Computed values

[DFT-PBEsol] Sr4BaO5 (Immm), (010) face, film 7.8 angstroms in thickness: surface energy σ = 0.51 J m⁻²
[PET-OMat-S (machine-learned potential)] InAuTe2 (P3m1): Voigt–Reuss–Hill shear modulus = 8.80 GPa, Hill Young's modulus EH = 24.30 GPa, stiffness matrix element C11 = 61.22 GPa, stiffness matrix element C12 = 41.75 GPa, stiffness matrix element C13 = 14.43 GPa, stiffness matrix element C33 = 52.59 GPa
[DFT-PBEsol] YPtCd, (110) film, about 8 Å thick, with Zn for the outermost Cd: average DOS within approximately ±0.2 eV of the Fermi level = 0.614 states/eV per atom
[DFT-PBEsol] In3PAsSb (P3m1): formation energy per atom = -0.12 eV/atom
[SevenNet-0 (machine-learned potential)] CrMoB2 (I41md): cell volume per atom = 9.4 Å³ per atom
[DFT-PBEsol] yttrium orthoniobate (P2/c), nitrogen-for-oxygen substitution (4-fold site), 1 out of 16 (remark: doubtful: it includes the strain energy of another functional's geometry): substitutional energy = 4.80 eV
[PBEsol+D3(BJ)] InSb3Se2Te4 (Pm), nanosheet, number of layers: 2 (remark: doubtful: the gap is so narrow that the bands may be crossed or inverted): calculated VBM–CBM gap = 0.03 eV
[DFT-r2SCAN] Ag5Au3 (P-6m2), neutral silver monovacancy (site 2 of 3), supercell size: 24 atoms, chemical potential limit: Ag-rich (remark: doubtful: it includes the strain energy of another functional's geometry): formation energy E_f = 0.80 eV
[rev-vdW-DF2] Ge2SeTe (Pmc21), nanosheet, 1-layer slab: cleavage energy Ecl = 0.43 J m⁻²
[DFT-r2SCAN] AlSc4N5 (I4/mmm), (110) face, film 8.8 angstroms in thickness (remark: doubtful: it includes the strain energy of another functional's geometry): surface energy σ = 1.17 J m⁻²
[PET-MAD-S 1.6 (machine-learned potential)] Ru6NbTaTi4 (I4mm), neutral tantalum antisite on the titanium site (site 3 of 4), 24-atom host supercell, chemical potentials taken from the elemental phases: formation energy E_f = 1.00 eV
[PET-MAD-S 1.6 (machine-learned potential)] cadmium diphosphide (Pna21), (010) face, film 5.5 angstroms in thickness: surface energy σ = 0.79 J m⁻²
[r2SCAN+D3(BJ)] BiSbI6 (R-3) (remark: doubtful: it includes the strain energy of another functional's geometry): mixing enthalpy with respect to R-3 BiI3 and R-3 SbI3 = 0.568 meV atom⁻¹
[SevenNet-0 (machine-learned potential)] Al4ZnMgO8 (F-43m): Voigt–Reuss–Hill shear modulus = 88.80 GPa, Hill Young's modulus EH = 229.0 GPa, frequency of the highest optical mode at Γ in the computed cell = 729.4 1/cm, mixing enthalpy with respect to Fd-3m ZnAl2O4 and Fd-3m MgAl2O4 = -2.127 meV atom⁻¹, Poisson's ratio from the Hill-averaged bulk and shear moduli = 0.289, polycrystalline longitudinal elastic wave velocity vl = 8.693 km/s
[DFT-PBEsol] SrHfNi2Sb2 (R3m), neutral Ni-on-Hf antisite, 24-atom cell: avg. 1NN radial relaxation around the defect (+ outward, − inward) = -0.237 Å, maximum host-atom displacement Δr_max = 0.964 Å
[MACE-MPA-0 (machine-learned potential)] Mg2GeSiO6 (R3), neutral oxygen monovacancy (site 2 of 2), 40-atom host supercell, chemical potentials taken from the elemental phases: formation energy E_f = 5.37 eV
[DFT-PBE] Pt2TiZrSi4 (Pm), gold-for-platinum substitution (site 1 of 2), 12.5% Au doping: average DOS within approximately ±0.4 eV of the Fermi level = 0.443 states/eV per atom
[r2SCAN+rVV10] titanium(III) oxide chloride (Pmmn), nanosheet, number of layers: 2: average DOS within approximately ±0.2 eV of the Fermi level = 0.498 states/eV per atom
[vdW-DF-cx] wurtzite MgS (P63mc), As substituting for S, 6.25% As: net spin magnetic moment per cell = 1 μB, largest local spin magnetic moment μ_spin = 0.588 μB
[DFT-r2SCAN] dimagnesium silicate (P-3m1), nitrogen-for-oxygen substitution (site 1 of 2), 1 out of 24: calculated largest spacing between adjacent energy levels near the Fermi level = 4.573 eV, calculated energy gap between occupied and unoccupied states = 0.000 eV; vs measured: undoped Mg2SiO4 (forsterite, Pnma): band gap 8.8 eV (298 K, approximate value)
[PBE+D3(BJ)] Zn3SSe2 (P3m1): cell volume per atom = 21.7 Å³ per atom
[DFT-PBEsol] PtNiAl3 (P3m1): average DOS within approximately ±0.2 eV of the Fermi level = 0.212 states/eV per atom, Voigt–Reuss–Hill shear modulus = 83.79 GPa, Hill Young's modulus EH = 212.2 GPa, stiffness matrix element C11 = 246.6 GPa, stiffness matrix element C12 = 98.75 GPa, stiffness matrix element C13 = 92.08 GPa
[optB88-vdW] Nb3AlCN3 (Pmm2), B substituting for C, 1 in 4 (remark: doubtful: it includes the strain energy of another functional's geometry): substitutional energy = 0.67 eV
[MS2] BiPO4 (Cmcm), (001) surface, 10.8 Å film: electron affinity χ = 3.25 eV
[PET-OMAD-S (machine-learned potential)] WZrCu2O6 (R-3): cell volume per atom = 11.1 Å³ per atom
[rev-vdW-DF2] Sc2SeTe2 (R-3m): a-axis length = 3.975 Å, lattice parameter c = 29.55 Å, crystal density = 5.224 g/cm3, average nearest-neighbor distance = 2.828 Å, mean spacing of neighbouring layers = 9.850 Å
[DFT-PBE] C15 Mo2Zr (Fd-3m), neutral zirconium monovacancy, 24 atoms per supercell: avg. 1NN radial relaxation around the defect (+ outward, − inward) = -0.012 Å, maximum host-atom displacement Δr_max = 0.025 Å
[rev-vdW-DF2] 1T-tantalum(IV) selenide (P-3m1), phosphorus-for-selenium substitution, 12.5% P-doped, under -2.25% (0001) epitaxial strain: average DOS within approximately ±0.4 eV of the Fermi level = 0.448 states/eV per atom
[PET-OMat-S (machine-learned potential)] WGeSi (I4mm), neutral germanium antisite on the tungsten site, 27-atom host supercell, chemical potentials taken from the elemental phases: formation energy E_f = 3.67 eV
[DFT-PBEsol] Al6N5P (Cm), neutral Al vacancy (site 2 of 6), 36-atom cell: net spin magnetic moment per cell = 1 μB, largest local spin magnetic moment μ_spin = 0.646 μB
[HSE06@PBE] AlBN2 (Cm), (010) face, film 8.1 angstroms in thickness: ionization energy = 5.60 eV
[DFT (LDA)] PbCdSeTe (R3m), (11-20) surface, 4.2 Å film: ionization energy = 5.18 eV